{"formula": "a-GaZnO (Ga:Zn = 1:5)", "case": "O atom (bonded to 4 Zn; 3.19 Å from the defect) at interstitial H (charge -1; as H on metal; nearest metals Zn at 1.5 Å, Zn at 2.0 Å, Zn at 2.7 Å, Zn at 2.8 Å and Zn at 3.0 Å)", "xc": "HSE06 on r²SCAN geometries", "remark": "such values missed their lab check; a learned potential made the glass; usually not the lowest form at this charge", "electric quadrupole coupling constant C_Q of the O-17 nucleus [MHz]": 2.62}
{"formula": "dissociation of adsorbed BH3 to adsorbed BH2 and H on Rh(211) with 1.7 preadsorbed acetylacetonate ligands per nm²", "case": "1.78 nm² cell, acac: acetylacetonate", "xc": "r²SCAN+rVV10//rev-vdW-DF2", "remark": "the same calculation in rev-vdW-DF2 missed its lab check on clean surfaces' barriers; any barrier to entering the layer is left out; the slab's lower magnetic state isn't used", "ETS − E(gas-phase reactant) [eV]": -2.97}